Calculated properties

compound  case  theory  remark  reaction entropy change ΔS at 298 K and a pressure of 1 bar [J/(mol K)]  zero-point energy correction to the reaction enthalpy [kJ/mol]
the gas-phase ligand exchange Ta(CH3)3Cl2 + BH3 → TaH(CH3)2Cl2 + BH2CH3  -  ωB97X-D3(BJ)  -  28.6  4.0
gas-phase protolysis Ir(MeCp)(chd) + N2H4 → Ir(NH2NH)(chd) + MeCpH  MeCpH: 1-methylcyclopentadiene, chd: 1,3-cyclohexadiene  ωB97X-D3(BJ)  -  24.0  -3.5
gas-phase conversion of BCl3 to BCl2SiCl3 via silylation by Si2Cl6 with release of SiCl4  -  ωB97X-D3(BJ)  -  10.3  0.3
gas-phase conversion of TaBr5 to Ta(SiCl3)Br4 via silylation by SiHCl3 with release of HBr  -  ωB97X-D3(BJ)  -  -18.7  -6.7
gas-phase conversion of Al(CH3)3 to Al(SiH3)(CH3)2 via silylation by Si2H6 with release of SiH3CH3  -  ωB97X-D3(BJ)  -  13.9  3.2
gas-phase conversion of GeCl4 to GeCl3SiCl3 via silylation by SiHCl3 with release of HCl  -  ωB97X-D3(BJ)  -  -8.5  -6.4
the gas-phase abstraction SiH3N(CH3)2 + NH2 → SiH2N(CH3)2 + NH3  -  ωB97X-D3(BJ)  -  -2.0  15.0
ligand-exchange pathway from MoOCl3 + BH3 to MoH(O)Cl2 + BH2Cl in the gas phase  -  ωB97X-D3(BJ)  -  12.8  2.3
the gas-phase reaction Ti(N(CH3)2)4 + Si(OH)(NH2)3 → Ti(OSi(NH2)3)(N(CH3)2)3 + HN(CH3)2  second reactant: a molecular model of a silanol on nitride; surface modeled: silicon nitride  ωB97X-D3(BJ)  -  -12.3  5.6
gas-phase reaction SiCl3(CH2CH2CH3) + cyclo[NHSiH2NHSiH2] → SiCl2(CH2CH2CH3)(NHSiH2NHSiH2Cl)  second reactant: a molecular model of a silazane ring of two Si; surface modeled: silicon nitride  ωB97X-D3(BJ)  a structure keeps a stray imaginary mode  -158.3  6.7
insertion In(CH3)3(g) + SiF2(g) → In(SiF2CH3)(CH3)2(g)  -  ωB97X-D3(BJ)  -  -157.8  9.9
the gas-phase oxidative addition Rh(acac)(cod) + HI → RhH(acac)(cod)I  acac: acetylacetonate, cod: 1,5-cyclooctadiene  ωB97X-D3(BJ)  -  -153.4  14.8
gas-phase abstraction Ir(acac)(CO)2 + CH3 → Ir(CH3C(O)CHC(CH2)O)(CO)2 + CH4  acac: acetylacetonate  ωB97X-D3(BJ)  -  -6.9  5.0
ligand-exchange pathway from MoBr4 + AlCl3 to MoBr3Cl + AlBrCl2 in the gas phase  -  ωB97X-D3(BJ)  -  23.9  0.0
gas-phase oxidative addition of NH3 to Pt(CH2CHCH2)2 to form PtH(CH2CHCH2)2(NH2)  -  ωB97X-D3(BJ)  -  -145.9  5.7
ligand-exchange pathway from TiCl4 + AlI3 to TiCl3I + AlClI2 in the gas phase  -  ωB97X-D3(BJ)  -  21.6  0.0
ligand-exchange pathway from NbF5 + Zn(C2H5)2 to Nb(C2H5)F4 + Zn(C2H5)F in the gas phase  -  ωB97X-D3(BJ)  -  7.9  1.0
gas-phase reaction MoO2Br2 + Si(OH)2(OSiH3)2 → MoO(OSi(OH)(OSiH3)2)(OH)Br2  second reactant: a molecular model of a geminal silanol; surface modeled: silica  ωB97X-D3(BJ)  -  -209.9  5.6
gas-phase ligand exchange Ti(N(CH3)2)4 + AlH3 → TiH(N(CH3)2)3 + AlH2(N(CH3)2)  -  ωB97X-D3(BJ)  -  11.9  7.7
the gas-phase oxidative addition Co(CH2CHCH2)(CO)2 + NH3 → CoH(CH2CHCH2)(NH2)(CO)2  -  ωB97X-D3(BJ)  a species has a lower, rearranged form  -154.8  3.5
gas-phase protolysis MoCp(CO)2(NO) + HI → MoI(CO)2(NO) + CpH  -  ωB97X-D3(BJ)  -  35.8  8.4
ligand-exchange pathway from SiF4 + Al(CH3)2Cl to SiClF3 + Al(CH3)2F in the gas phase  -  ωB97X-D3(BJ)  -  15.0  -1.4
gas-phase reaction BBr3 + HCl → BBr2Cl + HBr  -  ωB97X-D3(BJ)  -  9.6  -0.3
gas-phase reaction HfCpCl3 + cyclo[OSiH2OSiH2OSiH2OSiH2] → Hf(OSiH2OSiH2OSiH2OSiH2(cyclo[CHCHCHCHCH]))Cl3  second reactant: a molecular model of a siloxane ring of four Si; surface modeled: silica  ωB97X-D3(BJ)  the new group bends back onto the metal, which a surface may not allow  -188.9  0.1